Computed values

* Si(100)-(2×1) surface with every surface dimer terminated by one H per atom, etch step (*Si)2(*SiH)SiH + H2O(g) + NH3(g) → (*Si)2(*SiH)Si(OH) + H2(g) + NH3(g) (H2O replacing H, with NH3 as the proton's relay), periodic surface cell, 1.18 nm² in area: rev-vdW-DF2//r2SCAN+rVV10 (remark: not checked against measurements) pre-reaction coadsorption energy of both molecules, negative when bound -0.62 eV, ΔE (separated reactants → separated products) -0.58 eV, reaction energy from the separated reactants to the adsorbed products, before desorption -0.94 eV, combined desorption energy of the two gas-phase products 0.36 eV
* conversion of adsorbed CH$_2$CHCCH$_2$ and adsorbed oxygen into adsorbed CH$_2$CCHCH and adsorbed OH on Rh(111): rev-vdW-DF2 C-H bond length in the transition state (breaking bond) 1.42 Å, H–O distance in the transition state, forming bond 1.31 Å, absolute value of the transition-state imaginary frequency, frozen slab 1642 cm⁻¹, q$_{ads}$(TS), net Bader charge -1.00 e, zero-point energy correction to the forward activation energy -0.18 eV
* TaN [P-6m2], (0001) surface, WC-type structure, 17.3 Å slab, relaxed in the 1×1 cell, cut between atomic planes 1.44 Å apart, with Ta outermost on one side and N on the other, on the side cut with Ta outermost, for the N atom 1.47 Å below the outermost atom: r²SCAN (remark: r2SCAN probably overstates the clean faces' magnetism) outward displacement from the ideal bulk position -0.03 Å, in-plane displacement from the bulk position 0.00 Å, Bader charge -1.61 e, shortest N-Ta interatomic distance 2.206 Å
* gas-phase reaction Sn(iPr)(NMe2)3 → Sn(NMe2)3 + iPr: CCSD(T)//PBE0-D3(BJ) BDE at 298 K 239.8 kJ/mol
* HfN [Fm$\bar{3}$m], vacancy-assisted cobalt migration, N-site substitutional–vacancy pair, vacancy also on the N site: r²SCAN net Bader charge of the Co atom in the transition state -1.10 e, local magnetic moment on Co in the transition state 0.0 μB, V$_{rel}$ (saddle point) 11.8 Å^3, shortest Co-Hf interatomic distance at the saddle point 2.14 Å, shortest Co-N interatomic distance at the saddle point 2.31 Å
* a-SiO$_2$ with 4.1 F/nm², reaction SiMe3(NMe2) → SiMe3* + NMe2* (opening one of the surface's Si-O bonds; SiMe3(NMe2) = (dimethylamino)trimethylsilane), 1.45 nm² of surface per supercell: optB88-vdW//r2SCAN+rVV10 (remark: r2SCAN+rVV10 missed its lab check on barriers; an unconfirmed saddle; one patch of a glass that a learned potential made; the slab has a lower form) transition-state energy relative to the adsorbed state 1.16 eV, E$_{TS}$ relative to the separated reactants 0.26 eV
* β-Si$_3$N$_4$(0001) covered with NH$_2$ (6.0 nm⁻²) and NH (6.0 nm⁻²), band of the bend of NH bonded to two Si (the highest in wavenumber of 3 such; one mode per cell) at the reacting site after the step N-H* + SiMe2(NMe2)2 → N-SiMe2(NMe2)* + HNMe2, computational cell 1.5 nm² in area: GGA-PBEsol (remark: not checked against measurements; the product may have lower forms) infrared intensity per cell for polarization perpendicular to the surface 87 km/mol
* AlN(10-10), with one NH2 on each top Al and one H on each top N, reaction N-H* + Hf(NMe2)4 → N-Hf(NMe2)3* + HNMe2 (first ligand exchange), 0.93 nm² cell: RPBE//r2SCAN+rVV10 (remark: r2SCAN+rVV10 missed its lab check on barriers; a higher saddle may lie on the way; crowded by its periodic images) forward reaction barrier from the adsorbed state 1.30 eV, E$_{TS}$ relative to separated reactants 2.53 eV, backward barrier from the adsorbed products 1.04 eV, overall barrier height, largest energy difference between any state and a later, higher one, counting desorption 2.53 eV